DFT results

Formula & Symmetry & Case & Functional & Result \\
\hline
ZnInAsTe & R3m, No. 160 & - & HSEsol & atomic volume 27.8 Å^3/atom \\
ZrGeO4 & I41/a & - & an optimally tuned hybrid (PBE-based) & short-range HFX fraction αSR (tuned) 26.4 %; position variance ⟨r²⟩ − ⟨r⟩² of the tuning Wannier function 1.02 Å² \\
Ba2Hf3O8 & C2/m, No. 12 & - & PBE0 & formation energy per atom -3.44 eV per atom \\
thiogallate-type CdAl2Se4 & - & - & DFT-HSE06 & p-type Fermi surface complexity factor calculated with the HSE06 hybrid functional 2.1; minimum effective mass of holes over all directions at the HSE06 level 1.31 m0; largest eigenvalue of the HSE06 hole effective mass tensor 1.38 m0; smallest HSE06-calculated vertical energy distance from the hole band to the next band near the VB edge 0.02 eV; assured hole complexity factor calculated with the HSE06 hybrid functional 1.9; assured m*_DOS,h (HSE06) 1.94 m0 \\
Sr6SnO8 & Fm-3m & element: O & DFT-r2SCAN & average screening-induced shift of the oxygen 1s level 1.62 eV \\
BaZnB2O5 & C2, No. 5 & - & DFT-HSE06 & calculated Eg 5.45 eV \\
Sr4CdO5 & I4/m, No. 87 & - & Boltzmann equation in r2SCAN & mode-averaged phonon linewidth normalized by frequency at 300 K with the r2SCAN meta-GGA 33.6 % \\
Cu2GaBSe4(1 0 2) surface & I-4, No. 82 & - & DFT-r2SCAN & γ_surf 0.42 J/m² \\